First-principles data

## CoAgCaF$_6$ (Cc, monoclinic)
r2SCAN+U results
separation of the two highest valence bands in the VBM spin channel: 0.01 eV

## Ba5La3Te8 (R-3m)
r2SCAN+rVV10 results
imaginary dielectric function ε$_2$ (interband only) at 0.5 eV: 3.1
imaginary dielectric function ε$_2$ (interband only) at 0.75 eV: 1.2
imaginary dielectric function ε$_2$ (interband only) at 1 eV: 0.81
imaginary dielectric function ε$_2$ (interband only) at 1.25 eV: 1.8
imaginary dielectric function ε$_2$ (interband only) at 1.5 eV: 1.4
imaginary dielectric function ε$_2$ (interband only) at 2 eV: 0.65

## WP$_4$ (C2/c, monoclinic)
r2SCAN results
V/N: 16 A^3/atom

## AlZnPt$_6$ (P4/mmm, tetragonal)
r2SCAN results
magnitude of e²qQ/h at the Al site: 0.798 MHz
highest NQR transition frequency for Al: 0.240 MHz

## Hf4NiCuAs2 (Pm)
r2SCAN results
zz component of the Ni electric-field-gradient tensor in its principal axis system: -4.41 ×10²¹ V/m²
asymmetry parameter of the electric field gradient at Ni: 0.47
magnitude of e²qQ/h at the Ni site: 17.3 MHz
highest NQR transition frequency for Ni: 8.95 MHz
zz component of the Cu electric-field-gradient tensor in its principal axis system: -3.63 ×10²¹ V/m²
asymmetry parameter of the electric field gradient at Cu: 0.81

## Tc$_2$Sr$_3$O$_7$ (I4/mmm, tetragonal)
r2SCAN results
bulk modulus B: 157 GPa

## ScSe$_5$ (Cmcm, orthorhombic)
r2SCAN+rVV10 results
mean Bader basin volume V$_{Bader}$ of Sc: 10.3 Å3
mean Bader basin volume V$_{Bader}$ of Se: 28.6 Å3

## Hf3Pd4Sb4 (Pm)
r2SCAN results
DOS at the Fermi level: 0.14 per eV per atom

## RhV$_3$Nb$_2$ (P6$_3$/mmc, hexagonal)
r2SCAN results
color coordinate L*: 83
colour parameter a*: -1
b* (CIELAB color): 2
CIELAB chroma C*: 2

## WOF$_3$ (C2/m, monoclinic)
r2SCAN+U+rVV10 results
closest W–O contact distance: 1.84 angstrom
closest W–F contact distance: 1.87 angstrom

## ScCu$_2$Te$_3$ (C2/m, monoclinic)
r2SCAN+rVV10 results
imaginary dielectric function ε$_2$ (interband only) at 3 eV: 8.5
imaginary dielectric function ε$_2$ (interband only) at 5 eV: 7.6

## TiZnY$_2$O$_6$ (R3, rhombohedral)
r2SCAN results
closest Ti–O contact distance: 1.89 angstrom
closest Zn–O contact distance: 2.01 angstrom
closest Y–O contact distance: 2.21 angstrom

## Cd$_2$Tl$_2$TeO$_6$ (C2/m, monoclinic)
r2SCAN shifted to the HSE06 gap results
RI (long-wavelength limit): 2.20
ε$_∞$: 4.82
RI at 589 nm: 2.32
optical birefringence (λ → ∞): 0.079
birefringence at 589 nm: 0.117
absorption threshold for vertical transitions at α = 1 μm⁻¹: 2.84 eV

## KMnSe$_2$O$_8$ (P$\bar{1}$, triclinic)
r2SCAN results
separation of the two highest valence bands in the VBM spin channel: 1.03 eV

## PtNi$_2$S$_4$ (Imma, orthorhombic)
r2SCAN results
N_3d(E$_F$) of Ni in states/(eV·Ni atom): 0.57
N_5d(E$_F$) of Pt in states/(eV·Pt atom): 0.11
N_3p(E$_F$) of S in states/(eV·S atom): 0.24

## Tc$_2$NiCsO$_8$ (P$\bar{1}$, triclinic)
r2SCAN+U results
mean Bader basin volume V$_{Bader}$ of Cs: 35.6 Å3
mean Bader basin volume V$_{Bader}$ of Ni: 8.6 Å3
mean Bader basin volume V$_{Bader}$ of Tc: 11.8 Å3
mean Bader basin volume V$_{Bader}$ of O: 17.1 Å3

## RuNiLa$_2$B$_2$N$_2$ (P$\bar{4}$m2, tetragonal)
r2SCAN results
ε$_1$ at 633 nm: 6.4
imaginary relative permittivity (2nk) at 633 nm: 16

## AgMn$_2$Zr$_3$ (P4/mmm, tetragonal)
r2SCAN results
imaginary dielectric function ε$_2$ (interband only) at 3 eV: 11
imaginary dielectric function ε$_2$ (interband only) at 5 eV: 6.6

## PtSiBi (R-3m)
r2SCAN+rVV10 results
spectral reflectance R(λ) at 450 nm: 59 %
spectral reflectance R(λ) at 550 nm: 57 %
spectral reflectance R(λ) at 633 nm: 59 %
spectral reflectance R(λ) at 650 nm: 59 %

## Tm$_5$Si$_3$C (P6$_3$/mcm, hexagonal)
r2SCAN results
absorptive part ε$_2$ of the interband dielectric function averaged from 800 to 2500 nm: 22

## CrSn3Se6 (R3)
r2SCAN+rVV10 results
bulk modulus B: 58 GPa

## AuBi$_8$AsCl$_9$ (P2$_1$/c, monoclinic)
r2SCAN+rVV10 results
V/N: 28 A^3/atom

## Ir$_5$Ce$_2$B$_2$ (R$\bar{3}$m, rhombohedral)
r2SCAN results
ρλ along the worst axis: 40.5 ×10⁻¹⁶ Ω m²
degree of transport spin polarisation: -57 %

## Ru$_2$HgKO$_8$ (P$\bar{1}$, triclinic)
r2SCAN results
hole effective mass along a direction 3° from [110]: 3.1 mₑ
m$_h$* along [1$\bar{1}$0]: 5.3 mₑ
hole effective mass m$_h$* normal to the (001) plane: 19 mₑ

## TiRhGe (P-62m)
r2SCAN results
titanium 3d occupation number per atom: 2.8
Ti 3d-band center vs. E$_F$ (occupied states): -2.08 eV
rhodium 4d occupation number per atom: 8.3
Rh 4d-band center vs. E$_F$ (occupied states): -3.23 eV
germanium 4s occupation number per atom: 1.4
Ge 4s-band center vs. E$_F$ (occupied states): -9.78 eV

## Cu$_3$Y$_2$La (P4/mmm, tetragonal)
r2SCAN results
formation enthalpy: -0.2 eV atom⁻¹

## β-Tl$_2$UO$_8$Te$_2$
r2SCAN+rVV10 shifted to the HSE06 gap results
principal index of refraction at λ = 589 nm with vibration direction 5° from c: 2.14
refractive index at 589 nm for light polarized along b: 2.17
index of refraction at 589 nm approximately perpendicular to the bc-plane: 2.21

## ZnCo$_6$Fe (P$\bar{6}$m2, hexagonal)
r2SCAN results
width of the hyperbolic region: 0.00 eV
absorptive part ε$_2$ of the interband dielectric function averaged from 800 to 2500 nm: 46

## Zn$_2$Sr$_3$Ge$_4$ (C2/m, monoclinic)
r2SCAN results
zz component of the Zn electric-field-gradient tensor in its principal axis system: 7.52 ×10²¹ V/m²
asymmetry parameter of the electric field gradient at Zn: 0.23
magnitude of e²qQ/h at the Zn site: 22.2 MHz
highest NQR transition frequency for Zn: 6.59 MHz

## MnMg$_{14}$SrO$_{16}$ (Pmmm, orthorhombic)
r2SCAN results
average spin moment per Mn atom including induced moments: 4.95 μB

## V$_2$CrO$_6$ (P4$_2$/mnm, tetragonal)
r2SCAN+U results
volume dependence of the magnetic moment, ∂ln m/∂ln V: 0.61
K: 231 GPa

## C$_{13}$H$_{11}$Br$_2$NO$_3$S$_2$ (P$\bar{1}$, triclinic)
r2SCAN+rVV10 results
nitrogen 2p occupation number per atom: 3.6
centre of gravity of the occupied N 2p states with respect to the top of the valence band: -6.86 eV
sulfur 3p occupation number per atom: 4.0
centre of gravity of the occupied S 3p states with respect to the top of the valence band: -2.66 eV
bromine 4p occupation number per atom: 5.0
centre of gravity of the occupied Br 4p states with respect to the top of the valence band: -2.71 eV